Computed values

compound & symmetry & case & theory & remark & result \\
\hline
the reaction Mo(NH3)Br* → Mo(NH2)Br* + H* on Mo/N-terminated β-Mo2N(001) & - & - & optB88-vdW//rev-vdW-DF2 & this method puts whole depositions too far uphill; the program warned about an electronic state & energy of reaction with all species adsorbed separately -0.99 eV \\
HfO2 & Pca21 & Y on Hf's site, net spin 2 μB at charge +1 and 1 μB at charge 0 & hybrid DFT (HSE06) & the same atoms are lower as another defect & mass-weighted lattice relaxation ΔQ between the +1 and 0 charge states 3.12 amu^½ Å; largest atomic displacement between the +1 and 0 charge states 0.20 Å \\
4H-SiC & P63mc & Gd on C's site, on the 2a site with 4 Si neighbours at a mean 1.89 Å & r²SCAN with HSE06 band edges & the host's gap may be too narrow; this method missed its lab check; 4f levels left out & (+2/+1) thermodynamic transition level above the valence band edge 2.07 eV; (+2/+1) thermodynamic transition level below the conduction band edge 1.07 eV \\
MgAl2O4 spinel & Fd-3m & B on O's site & hybrid DFT (HSE06) & this charge state isn't settled & minimum B–O interatomic distance in charge state +5 1.37 Å; boron displacement from the lattice site in the +5 charge state 2.78 Å; minimum B–O interatomic distance in charge state +3 1.41 Å; boron displacement from the lattice site in the +3 charge state 1.54 Å; minimum B–O interatomic distance in charge state +2 1.54 Å; boron displacement from the lattice site in the +2 charge state 1.40 Å \\
NH adsorbed on δ-Ni₂Si(100) (b < a < c setting) with Ni termination & - & - & RPBE//rev-vdW-DF2 & the same calculation in rev-vdW-DF2 missed its lab check & formation energy (reference species: NH₃(g), H₂(g)) 0.51 eV \\
clean Ir(111) surface & - & C atom (bonded to H and 2 C, and to 2 Ir of the surface) of intact adsorbed (1,3-cyclohexadiene)(methylcyclopentadienyl)iridium, coverage 0.98 per nm² & RPBE ΔSCF on r²SCAN+rVV10 geometries & its lab check passed, but had no case like this; partly dissociated, with a bond stretched by over 18% & BE(C 1s) relative to the Fermi edge with single-line experimental calibration 284.78 eV \\
gaseous ZnF(acac) & - & name: (acetylacetonato)fluorozinc & ωB97M-V//ωB97X-D3(BJ) & not checked against measurements & vertical IE 9.27 eV; adiabatic ionization potential 8.81 eV; vertical EA 0.15 eV; EA_ad 0.50 eV; anion vertical detachment energy 0.80 eV \\
layered hexagonal (held flat) AlN with In on 8.33% of the cation sites & - & clamped to the wurtzite phase's (0001) plane at -2% biaxial strain, one quasi-random Al44In4N48 cell & DFT (PBEsol) & not checked against measurements & energy referenced to the wurtzite film 602.1 meV per formula unit \\